DFT results

| Compound | System | Theory | Remark | Result |
|---|---|---|---|---|
| amorphous-phase LaAlO₃ | reaction Al-O + HF → Al-F + H-O of one molecule with one Al-O bond, final state for a typical Al–O bond (1.79 Å), Al coordinated by 4 O, leaving O coordinated by 2 Al and 1 La, angles to the bond 93° and 126° | r²SCAN+rVV10 | a learned potential made the glass; other bonds change too; the molecule falls apart with no barrier; the attacked bond doesn't fully break | separation between the Al under attack and the departing O 2.12 Å; internuclear distance r between the attacked aluminum and the fluorine of the attacking molecule 1.79 Å; d(F_molecule–H_transferred) 2.16 Å; distance between the leaving O and the transferred H 1.00 Å |
| amorphous-phase Zr₂Al₂O₇ | reaction Al-O + H2 → Al-H + H-O of one molecule with one Al-O bond, saddle point for a typical Al–O bond (1.73 Å), Al coordinated by 4 O, leaving O coordinated by 2 Al and 1 Zr, angles to the bond 117° and 130° | r²SCAN+rVV10 | a learned potential made the glass; other bonds change too; the attacked bond doesn't fully break | separation between the Al under attack and the departing O 1.81 Å; Al–H attack distance (target atom to the attacking atom of the molecule) 2.09 Å; attacking hydrogen–transferred hydrogen separation 1.41 Å; distance between the leaving O and the transferred H 1.01 Å |
| amorphous-phase Al₂SiO₅ | reaction Al-O + HBr → Al-Br + H-O of one molecule with one Al-O bond, after reaction at a single typical 1.75 Å bond, target Al originally 4-fold coordinated by O, leaving O 3-fold by Al at 93° and 146° to the bond | r²SCAN+rVV10 | a learned potential made the glass; other bonds change too; the molecule splits at another bond first | separation between the Al under attack and the departing O 2.92 Å; internuclear distance r between the attacked aluminum and the bromine of the attacking molecule 2.30 Å; d(Br_molecule–H_transferred) 3.81 Å; distance between the leaving O and the transferred H 0.99 Å |